DFT results

Formula, Symmetry, Case, experimental value, Functional, Calculated band gap [eV]
tetragonal GaMgZn, I4mm, -, -, DFT (PBEsol), 0.00
cubic AlIn7P8, F-43m, -, -, DFT (PBEsol), 0.84
ZrTiNi2Ge4, P4mm, at 5 GPa, -, PBEsol+DMFT, 0.00
HfZrB4, P6/mmm, on the lattice of HfTaB4, -, r2SCAN meta-GGA, 0.00
Sr3SSe2, P-3m1, "+1% uniaxial strain along [1-100], other dimensions held", -, HISS, 3.51
monoclinic AsNiS4, C2/m, -, -, DFT-LDA, 0.00
trigonal C4HfSn2Ti, P3m1, -, -, HSE12s, 1.78
FeB-type hafnium monosilicide, -, -, -, N12-SX, 0.00
rhombohedral Cd2S3Se2Zn3, R3m, -, -, HSE06 hybrid DFT, 1.71
tetragonal Au2CuZn, P4mm, -, -, DFT-LDA, 0.00
CdCu2GeTeSe3, Cm, -, -, DFT-LDA, 0.00
CuAlSnS4, I-4, on the lattice of CuAlSnSe4, -, BLYP, 0.98
rhombohedral scandium(III) selenide, R-3c, -, Sc2Se3 (Fddd): band gap 2.13 eV, DFT-LDA, 0.89
rhombohedral Lu3MgO, R-3m, in the unit cell of MgGd3O, -, HISS, 0.00
monoclinic Al3In4P6Sb, Cm, -, -, DD-RSH-CAM, 1.79
tetragonal Al5ScY4, P4/mmm, -, -, r2SCAN+rVV10, 0.00